Simulation summary

When a Cl atom (in Cl3In; bonded to In, and to Si of the surface) of reacted InCl3 (inserted into a surface Ge-Si bond) on Si0.5Ge0.5(100)-(2×1), with one H on each dimer atom (coverage 0.82 per nm²) is calculated with PBEsol ΔSCF on r2SCAN+rVV10 geometries (remark: its lab check passed, but had no case like this; one random arrangement of the alloy; other products may be lower), the Cl 2p3/2 binding energy (referenced to the vacuum level of the adsorbate-free surface, calibrated to one measured line) is 204.27 eV. When a W atom (bonded to 4 N) of intact adsorbed W(NtBu)2(NMe2)2 on bare Cu(111) (coverage 0.67 per nm²) is calculated with r2SCAN ΔSCF on r2SCAN+rVV10 geometries (remark: not checked against measurements; less sure for a transition metal in a compound), the core-level W 4f7/2 binding-energy shift (relative to W bonded to 4 N in gaseous W(NtBu)2(NMe2)2, after adding the adsorbate-free surface's work function) is -0.13 eV, the initial-state part of the W 4f7/2 shift (relative to W bonded to 4 N in gaseous W(NtBu)2(NMe2)2, after adding the adsorbate-free surface's work function) is 2.07 eV and the final-state (screening) part of the W 4f7/2 shift (relative to W bonded to 4 N in gaseous W(NtBu)2(NMe2)2, after adding the adsorbate-free surface's work function) is -2.20 eV. We ran harmonic transition-state theory on RPBE//rev-vdW-DF2 on (CH3)2NNH2* → CH3N(CH2)NH2* + H* on Ru(0001) already carrying 11.8 × 10¹⁴ F adatoms/cm² (supercell area of 1.02 nm²) (remark: the barrier may be too high, as the path starts above the reactants' lowest state; may be too fast, as any rise to the separated fragments isn't counted) and found that its log10 of the forward rate constant in s⁻¹ at 200 °C is -5.5, its log10 of the forward rate constant in s⁻¹ at 300 °C is -2.5 and its log10 of the forward rate constant in s⁻¹ at 400 °C is -0.4. When the reaction CHCO* → CH* + CO* on Rh(100) is calculated with RPBE//rev-vdW-DF2, the activation energy from the adsorbed reactant is 0.30 eV. We ran HSE06 ΔSCF on r2SCAN geometries on the nearest metal to an H on metal at interstitial H (charge -1) in amorphous In-Ga-Zn-O (In:Ga:Zn = 5:1:6) (remark: not checked against measurements; a learned potential made the glass; without the cell's charged background, about 0.2 eV higher per unit of positive charge; some sites include a lasting rearrangement of the glass; most sites probably have a lower form) and found that its average In 3d binding energy shift for 9 sites occupied by In, with respect to the In average in the defect-free film is -0.16 eV, its In 3d XPS binding-energy shift from the element's average in the defect-free film (lowest of 9 sites occupied by In) is -0.60 eV, its In 3d core-level shift (CLS) from the mean In 3d BE of the defect-free film, maximum across the 9 sites that are In is 0.19 eV, its average Zn 2p binding energy shift for 18 sites occupied by Zn, with respect to the Zn average in the defect-free film is 0.09 eV, its Zn 2p XPS binding-energy shift from the element's average in the defect-free film (lowest of 18 sites occupied by Zn) is -0.33 eV and its Zn 2p core-level shift (CLS) from the mean Zn 2p BE of the defect-free film, maximum across the 18 sites that are Zn is 0.73 eV. We ran binary-encounter-Bethe (BEB) theory on G0W0 levels//ωB97X-D3(BJ) on gaseous NMe3 (name: trimethylamine) (remark: not checked against measurements) and found that its total ionization cross section at an incident electron energy of 10 eV is 0.199 Å², its total ionization cross section at an incident electron energy of 12 eV is 0.502 Å², its total ionization cross section at an incident electron energy of 15 eV is 1.40 Å², its total ionization cross section at an incident electron energy of 20 eV is 3.92 Å², its total ionization cross section at an incident electron energy of 30 eV is 7.79 Å² and its total ionization cross section at an incident electron energy of 50 eV is 11.0 Å². We ran TASK on an O vacancy in the near-interface region of SiO$_2$ on polar-face Al$_{0.25}$Ga$_{0.75}$N (1.0 Å into the amorphous SiO2 from interface 1, the metal face, (0001), of Al0.25Ga0.75N against SiO2, at a site bonded to 1 Al + 1 Si) (remark: one site in one model; the same calculation in HSE06 missed its lab check) and found that its energy of the 0/-2 transition level relative to the valence-band edge of Al$_{0.25}$Ga$_{0.75}$N is 3.68 eV. When aqueous Si-Si hydrolysis in SiGe modeled as the SiF$_3$-Si(SiH$_3$)$_2$GeH$_3$ cluster (3 further explicit waters, in pure water, an alternative to the lowest path found, associative path) is calculated with ωB97M-V/C-PCM//B3LYP-D4 (remark: this method missed its lab check), the Δ‡G at 25 °C (greatest increase from the reactants or any preceding local minimum) is 91.4 kJ mol⁻¹. When a C atom (in C2H6Ga; bonded to 3 H and Ga; one of 2 alike) of the adsorbed product of the step O-H* + GaMe3 → O-GaMe2* + CH4 on ($\bar{1}$11)-oriented monoclinic HfO$_2$ with a hydroxylated surface holding 2.3 terminal OH, 2.3 bridged OH and 2.3 H$_2$O per square nanometre (coverage 0.76 per nm²) is calculated with HSE06 ΔSCF on r2SCAN+rVV10 geometries (remark: its lab check passed, but had no case like this; the product may have lower forms), the C 1s binding energy (referenced to the vacuum level of the adsorbate-free surface, calibrated to one measured line) is 288.67 eV. When the silyl-transfer reaction SiH$_3$N(CH$_3$)$_2$ + Si$_2$Cl$_6$ → CH$_3$N(CH$_3$)SiH$_2$SiCl$_3$ + SiHCl$_3$ in the gas phase is calculated with ωB97X-D3(BJ), the entropy of activation at 298 K and 1 bar (singlet pathway, from separated reactants) is -188.5 J/(mol K) and the vibrational zero-point component of Δ‡H on the singlet PES referenced to the separated reactants is 6.5 kJ mol⁻¹. When the reaction Ta-O-H* + SiCl4 → Ta-O-SiCl3* + HCl (next cycle's ligand exchange; following O-H* + TaCl5 → O-TaCl4* + HCl and then O-TaCl4* + H2O → O-TaCl3(OH)* + HCl and then O-TaCl3(OH)* + H2O → O-TaCl2(OH)2* + HCl and then O-TaCl2(OH)2* + H2O → O-TaCl(OH)3* + HCl and then O-TaCl(OH)3* + H2O → O-Ta(OH)4* + HCl; the grafted Ta is bonded to one O and one OH of the surface) on SiO$_2$(101) (α-cristobalite, 4.9 single silanols/nm²) (1.63 nm² cell) is calculated with transition-state theory on HSE06-D3(BJ)//r2SCAN+rVV10 (remark: r2SCAN+rVV10 missed its lab check on barriers), the log10(r/s⁻¹) per free site from the gas at 1 Torr and 100 °C is 0.9, the log10(r/s⁻¹) per free site from the gas at 1 Torr and 200 °C is 0.9, the log10(r/s⁻¹) per free site from the gas at 1 Torr and 300 °C is 1.0, the log10(r/s⁻¹) per free site from the gas at 1 Torr and 400 °C is 1.0, the log10 of the first-order rate constant in s⁻¹ for barrier crossing from the adsorbed state at 100 °C is 5.4 and the log10 of the first-order rate constant in s⁻¹ for barrier crossing from the adsorbed state at 200 °C is 7.1. We ran r2SCAN+rVV10 on (Y, W)-codoped t-HfO$_2$ (P42/nmc) with dopants on 6.25% and 3.12% of cation sites, respectively (stress-free, one quasi-random Hf29Y2WO64 cell) (remark: this method missed its lab check; the tetragonal cell is distorted, and is tetragonal only on average; functionals disagree widely) and found that its one third of the trace of the static dielectric tensor at fixed strain is 47.2, its smallest principal value of ε$_r$^S (static) is 20.3, its middle eigenvalue of the static dielectric tensor at fixed strain is 56.6 and its largest principal low-frequency dielectric constant, clamped (fixed strain) is 64.7. We ran DD-PBE0 on HSE06 geometries on a $\mathrm{Cl_{C}}$-$\mathrm{Ti_{Si}}$ pair in 4H-SiC (4H polytype, charge -1, spin 1, on the quasi-cubic site of C and the quasi-cubic site of Si, about Cs symmetry, nucleus: Ti with 4 C at 2.05 to 2.47 Å and 1 Cl at 2.37 Å, part of the defect and with the most spin) (remark: transition-metal guests' couplings missed their lab check; much of the isotropic part may be the PAW potential's error; the orbital term is left out, and may be large) and found that its isotropic hyperfine parameter a for ⁴⁷Ti is 23.8 MHz. When the recoil ejection of AlF from the surface of reconstructed a-Al$_2$O$_3$ surface with OH, further modified with 3.6 HF per nm² (kick along the outward normal to the group AlF as a whole with ligands that it shared with its neighbours, which has 5 Al-O and 1 F-Al bonds to the surface and whose Al lies 3.63 Å below the highest atom, 1.11 nm² cell at 0 K) is calculated with r2SCAN molecular dynamics (remark: not checked against measurements; it passes close to another atom; a learned potential made the glass; the threshold for a recoil of one of its atoms alone could be quite different), the recoil ejection threshold for Al leaving as AlF(OH) is 24.3 eV. We ran HSE06 on As on Ga's site next to Be on Ga's site in zinc-blende GaAs [F-43m] (in its lowest form at each charge) and found that its charge-state +1 relaxation volume, Fermi level pinned to the valence band edge is -8.9 Å³, its V$_{rel}$ (q = +1, E$_F$ = CBM) is 9.8 Å³, its minimum dE_f/dε over defect orientations for biaxial tensile strain in the (001) plane, q = +1, E$_F$ at the VBM is 44 meV/%, its upper bound over defect orientations of the formation energy change per unit tensile biaxial strain in the (001) plane, charge +1, Fermi level at VBM is 50 meV/%, its lowest slope of formation energy vs. tensile strain among defect orientations, uniaxial stress along [110], charge +1, Fermi level at the valence band maximum is 21 meV/% and its strain coefficient of the formation energy (tension positive) for uniaxial loading along [110] with free lateral relaxation, most positive over orientations, charge +1, Fermi level at E$_V$ is 24 meV/%. We ran HSE06 on r2SCAN+rVV10 geometries on 2H-WSe2 (P63/mmc) with Re on 12.5% of the W sites (2.0×10²¹ cm⁻³) (bulk layered crystal, periodic array of neutral dopants, at the undoped r2SCAN+rVV10 lattice, site symmetry mm2, no spin-orbit coupling) (remark: not checked against measurements; another form is close in energy, and other methods may prefer it; its carriers are neither clearly free nor bound; the conduction band edge is ill-defined) and found that its spin-down (minority) shift on doping of the lowest branch of the split conduction band edge is -0.552 eV, its spectral wt. (lowest CB-edge sublevel, minority spin) is 37 %, its ΔE on doping, 2nd-lowest split CBM level (minority spin) is 0.018 eV, its minority-spin spectral weight of the second-lowest CBM sublevel is 17 %, its doping-induced energy shift of the 3rd-lowest sublevel of the split conduction band edge, minority spin is 0.312 eV and its spectral weight of level 3 (third-lowest in energy) of the split conduction band edge, minority spin is 38 %. When an O atom (bonded to 2 Ga and 1 Zn; 3.21 Å from the defect) at an O vacancy with one H 2.5 Å away (charge -1; as H on metal; the missing O was bonded to 1 Ga and 2 Zn; the metals nearest to the vacant site are Ga at 1.6 Å, Zn at 1.7 Å, Zn at 2.2 Å, Ga at 2.9 Å and Ga at 3.3 Å) in amorphous Ga-Zn-O with Ga:Zn = 1:1 is calculated with r²SCAN (remark: not checked against measurements; a learned potential made the glass; metals trap two of the electrons; without the cell's charged background, about 0.2 eV higher per unit of positive charge; with the core hole its sign may differ), the O 1s binding energy shift without final-state effects, relative to the O average in the defect-free film is 0.12 eV and the initial-state O 1s core-level binding energy shift relative to the same atom in the defect-free structure is -0.02 eV. We ran HSE06 on r2SCAN geometries on a Ga atom (bonded to 5 O; 3.13 Å from the defect) at interstitial H (charge -1; as H on metal; nearest metals Ga at 1.6 Å, Zn at 2.1 Å, Ga at 2.3 Å, Ga at 2.9 Å and Ga at 3.1 Å) in amorphous Ga-Zn-O with Ga:Zn = 2:1 (remark: such values missed their lab check; a learned potential made the glass; usually not the lowest form at this charge; includes a lasting rearrangement of the glass; the sign means little, as η is near 1) and found that its ⁷¹Ga quadrupolar coupling constant C_Q is -25.2 MHz. We ran ωB97M-V/SMD//B3LYP-D4 on the breaking of the Zr-O bond in a cluster model of ZrO$_2$, Zr(OH)F$_2$-OZr(OH)$_3$, on reaction with HCl in the aqueous phase (3 further explicit waters, etchant at 1 mol/L, its parts already together, a path on which the metal first binds the new group) (remark: this method missed its lab check; the metal has fewer neighbors than in many solids, so may react far more easily than its film; the metal may hold too few waters; ωB97M-V's barriers on metals are below measured ones; forms with a further bridge, which can be much lower, were left out) and found that its Δ‡G at 25 °C (greatest increase from the reactants or any preceding local minimum) is 52.4 kJ mol⁻¹ and its log10 of the per-bond transition state theory rate in s⁻¹ at 25 °C with 1 M preformed etchant complex is 3.6. When N-on-O substitutional defect near the amorphous HfO$_2$/amorphous InGaZn$_4$O$_7$ heterointerface (5.5 Å into the amorphous HfO2 from interface 2, at a site bonded to 4 Hf, Fermi level at the VBM of amorphous InGaZn4O7, against N2 molecules and O2 molecules) is calculated with HSE06 (remark: one site in one model; not checked against measurements), the ΔE$_f$, charge state 0 is 5.66 eV and the ΔE$_f$, charge state -1 is 7.24 eV. When a free film of α-PbO2-type (Pbcn) TiO2 (with water at a chemical potential of -1.0 eV from a free molecule's energy at 0 K, from bulk and surface energies alone) is calculated with PBEsol on r2SCAN+rVV10 geometries (remark: the same calculation in r2SCAN+rVV10 missed its lab check; probably wrong, as the bulk phases come out in the wrong order), the thickness above which it is more stable than the rutile (P42/mnm) phase (at that phase's density) is 2.4 nm. We ran r²SCAN on an In atom (with a share of the trapped electrons; neighbours O at 2.16, 2.23, 2.24, 2.25 and 2.52 Å; nearest metal Zn at 2.75 Å; 2.0 Å from the defect) at an O vacancy (charge 0; the missing O was bonded to 3 In and 1 Zn; nearest metals Zn at 1.7 Å, In at 2.0 Å, In at 2.2 Å, In at 2.8 Å and Zn at 3.0 Å) in amorphous In-Ga-Zn-O (In:Ga:Zn = 5:1:3) (remark: such values missed their lab check, which had only other elements; a learned potential made the glass; it may ionize in a larger cell; the sign means little, as η is near 1) and found that its ¹¹⁵In NMR quadrupolar coupling parameter C_Q is 169 MHz and its EFG asymmetry parameter η is 0.91. We ran HSE06 on Al on Ge's site next to Si on Ge's site in rutile GeO2 [P42/mnm] (in its lowest form at each charge) (remark: the supercell may bias an open shell's anisotropy; not checked against measurements) and found that its ΔE^f (q = 0, hydrostatic, ΔV/V$_0$ = -1.5%) is -95 meV, its ΔE^f (q = 0, hydrostatic, ΔV/V$_0$ = +1.5%) is 86 meV, its change in defect formation energy at -2% biaxial strain in the (001) plane for charge state 0 is -120 meV, its change in defect formation energy at +2% biaxial strain in the (001) plane for charge state 0 is 71 meV, its ΔE^f (q = 0, σ ∥ [100], ε = -1%) is -14 meV and its ΔE^f (q = 0, σ ∥ [100], ε = +1%) is 14 meV. When the etch step *ZnF + HF(g) → *ZnF-F + H (on 1 O), where F is shared with Zn and Zn (HF splitting its H-F bond) on wurtzite ZnO(10$\bar{1}$0), fluorinated, F coverage 11.9 nm⁻² (at a site with one Zn that starts bonded to O at 1.88, O at 1.93, O at 1.99 and F at 2.05 Å, 1.34 nm² cell) is calculated with r2SCAN+rVV10 (remark: not checked against measurements; a higher saddle may lie on the way; the saddle covers only a later part of the step; the saddle covers only part of the step; the surface is metastable, as it has a lower form), the E$_a$,rev is 0.28 eV.